First-principles data

According to ωB97M-V//ωB97X-D3(BJ), the gas-phase dissociative ionization e⁻ + GaBr3(SMe2) → GaBr2(SMe2) + Br⁺ + 2 e⁻ (remark: not checked against measurements) has a 0 K thermochemical threshold energy of 15.39 eV. According to ωB97M-V//ωB97X-D3(BJ), the gas-phase dissociative electron attachment e⁻ + NiF2 → NiF + F⁻ (remark: not checked against measurements) has a 0 K thermochemical threshold energy of 1.68 eV. At the r2SCAN-D4//ωB97X-D3(BJ) level, the gas-phase ion-pair formation e⁻ + PdMe → Pd⁺ + CH3⁻ + e⁻ (remark: not checked against measurements) shows a 0 K thermochemical threshold energy of 10.55 eV. At the r2SCAN-D4//ωB97X-D3(BJ) level, the gas-phase dissociative ionization e⁻ + BMe(NMe2) → B(NMe2)⁺ + CH3 + 2 e⁻ (remark: not checked against measurements) shows a 0 K thermochemical threshold energy of 11.11 eV. According to CCSD(T)//ωB97X-D3(BJ), the gas-phase dissociative ionization e⁻ + BH(NMe2)2 → BH(NMe2)⁺ + NMe2 + 2 e⁻ (remark: not checked against measurements) has a 0 K thermochemical threshold energy of 11.19 eV. At the PBE0-D3(BJ)//ωB97X-D3(BJ) level, the gas-phase dissociative ionization e⁻ + Mo(MeCp)(CO) → Mo(CO)⁺ + MeCp + 2 e⁻ (remark: not checked against measurements; a ground state's spin is unsure) shows a 0 K thermochemical threshold energy of 10.40 eV. According to CCSD(T)//ωB97X-D3(BJ), the gas-phase dissociative ionization e⁻ + GaMe(NCO) → Ga(NCO)⁺ + CH3 + 2 e⁻ (remark: not checked against measurements) has a 0 K thermochemical threshold energy of 10.76 eV. At the PBE0-D3(BJ)//ωB97X-D3(BJ) level, the gas-phase dissociative ionization e⁻ + SiH3(OiPr) → SiH3⁺ + OiPr + 2 e⁻ (remark: not checked against measurements) shows a 0 K thermochemical threshold energy of 12.70 eV. At the r2SCAN-D4//ωB97X-D3(BJ) level, the gas-phase dissociative electron attachment e⁻ + CoCp(CO)(N2) → Co(CO)(N2)⁻ + Cp (remark: not checked against measurements; the double hybrid and the other functionals disagree; a ground state's spin is unsure) shows a 0 K thermochemical threshold energy of 2.38 eV. At the CCSD(T)//ωB97X-D3(BJ) level, the gas-phase electron-impact dissociative ionization e + MnOF → MnO⁺ + F + 2e (remark: not checked against measurements) shows a 0 K thermochemical threshold energy of 13.54 eV. At the PBE0-D3(BJ)//ωB97X-D3(BJ) level, the gas-phase dissociative electron attachment e⁻ + Ta(NtBu)Br2 → TaBr2⁻ + NtBu (remark: not checked against measurements; a ground state's spin is unsure) shows a 0 K thermochemical threshold energy of 4.55 eV. According to B2GP-PLYP-D3(BJ)//ωB97X-D3(BJ), the gas-phase dissociative ionization e⁻ + GaF3(C2H4) → GaF3 + C2H4⁺ + 2 e⁻ (remark: not checked against measurements) has a 0 K thermochemical threshold energy of 10.99 eV. At the B2GP-PLYP-D3(BJ)//ωB97X-D3(BJ) level, the gas-phase electron-impact dissociative ionization e + SiHFBrI → SiFBrI⁺ + H + 2e (remark: not checked against measurements) shows a 0 K thermochemical threshold energy of 11.38 eV. At the ωB97M-V//ωB97X-D3(BJ) level, the gas-phase dissociative electron attachment e⁻ + ZnCl(OEt) → ZnCl + OEt⁻ (remark: not checked against measurements) shows a 0 K thermochemical threshold energy of 1.91 eV. At the ωB97M-V//ωB97X-D3(BJ) level, the process SnCl2(NH2)(g) + e⁻ → SnCl(NH2)(g) + Cl⁺(g) + 2e⁻ (remark: not checked against measurements) shows a 0 K thermochemical threshold energy of 14.91 eV. According to B2GP-PLYP-D3(BJ)//ωB97X-D3(BJ), the gas-phase ion-pair formation e⁻ + GeFI → GeF⁺ + I⁻ + e⁻ (remark: not checked against measurements) has a 0 K thermochemical threshold energy of 7.46 eV. At the B2GP-PLYP-D3(BJ)//ωB97X-D3(BJ) level, the gas-phase dissociative ionization e⁻ + W(OMe)3 → W(OMe)2⁺ + OCH3 + 2 e⁻ (remark: not checked against measurements) shows a 0 K thermochemical threshold energy of 10.19 eV. At the PBE0-D3(BJ)//ωB97X-D3(BJ) level, the gas-phase dissociative ionization e⁻ + BMe2(NEt2) → BMe2 + NEt2⁺ (rearranged) + 2 e⁻ (remark: not checked against measurements) shows a 0 K thermochemical threshold energy of 10.23 eV. At the PBE0-D3(BJ)//ωB97X-D3(BJ) level, the gas-phase ion-pair formation e⁻ + Mo(NtBu)2Cl → Mo(NtBu)2⁺ + Cl⁻ + e⁻ (remark: not checked against measurements) shows a 0 K thermochemical threshold energy of 7.37 eV. According to r2SCAN-D4//ωB97X-D3(BJ), the gas-phase ion-pair formation e⁻ + InCl(OtBu) → In(OtBu)⁺ + Cl⁻ + e⁻ (remark: not checked against measurements) has a 0 K thermochemical threshold energy of 6.76 eV. At the ωB97M-V//ωB97X-D3(BJ) level, the gas-phase DEA reaction InF(OH) + e⁻ → In(OH)⁻ + F (remark: not checked against measurements) shows a 0 K thermochemical threshold energy of 2.81 eV. According to r2SCAN-D4//ωB97X-D3(BJ), the gas-phase dissociative ionization e⁻ + Ni(MeCp)2 → Ni(MeCp)⁺ + MeCp + 2 e⁻ (remark: not checked against measurements; a ground state's spin is unsure) has a 0 K thermochemical threshold energy of 10.16 eV. At the B2GP-PLYP-D3(BJ)//ωB97X-D3(BJ) level, the gas-phase ion-pair formation e⁻ + Hf(CH2Ph)Cl3 → Hf(CH2Ph)Cl2⁺ (rearranged) + Cl⁻ + e⁻ (remark: not checked against measurements) shows a 0 K thermochemical threshold energy of 7.19 eV. According to ωB97M-V//ωB97X-D3(BJ), the gas-phase dissociative ionization e⁻ + Si(SiMe3)Cl2 → SiCl2⁺ + SiMe3 + 2 e⁻ (remark: not checked against measurements) has a 0 K thermochemical threshold energy of 11.32 eV. At the ωB97M-V//ωB97X-D3(BJ) level, the gas-phase dissociative electron attachment e⁻ + Ru(allyl)Br → RuBr + allyl⁻ (remark: not checked against measurements; unsure, as CCSD(T) disagrees) shows a 0 K thermochemical threshold energy of 2.39 eV. At the ωB97M-V//ωB97X-D3(BJ) level, the gas-phase reaction e + Au(PF3) → PF3⁺ + Au + 2e (remark: not checked against measurements) shows a 0 K thermochemical threshold energy of 12.02 eV. According to B2GP-PLYP-D3(BJ)//ωB97X-D3(BJ), the gas-phase ion-pair formation e⁻ + Si(OH)(OEt) → Si(OEt)⁺ + OH⁻ + e⁻ (remark: not checked against measurements) has a 0 K thermochemical threshold energy of 9.56 eV. According to r2SCAN-D4//ωB97X-D3(BJ), the gas-phase dissociative electron attachment e⁻ + SnH2(NCMe) → SnH(NCMe) + H⁻ (NCMe: acetonitrile) (remark: not checked against measurements) has a 0 K thermochemical threshold energy of 1.92 eV. At the B2GP-PLYP-D3(BJ)//ωB97X-D3(BJ) level, the gas-phase dissociative ionization e⁻ + SnMe(CF3) → SnMe + CF3⁺ + 2 e⁻ (remark: not checked against measurements) shows a 0 K thermochemical threshold energy of 11.50 eV. According to PBE0-D3(BJ)//ωB97X-D3(BJ), the gas-phase dissociative ionization e⁻ + CF2=CFCH=CH2 → CH2CCFCF2⁺ + H + 2 e⁻ (parent molecule: 1,1,2-trifluoro-1,3-butadiene) has a 0 K thermochemical threshold energy of 11.83 eV. According to B2GP-PLYP-D3(BJ)//ωB97X-D3(BJ), the polar dissociation of an isolated SnH3(SiH3) molecule to SnH2(SiH3)⁺ and H⁻ by electron impact (remark: not checked against measurements) has a 0 K thermochemical threshold energy of 9.67 eV. At the ωB97M-V//ωB97X-D3(BJ) level, the gas-phase ion-pair formation e⁻ + GeMe2(CF3) → GeMe(CF3)⁻ + CH3⁺ + e⁻ (remark: not checked against measurements) shows a 0 K thermochemical threshold energy of 10.39 eV.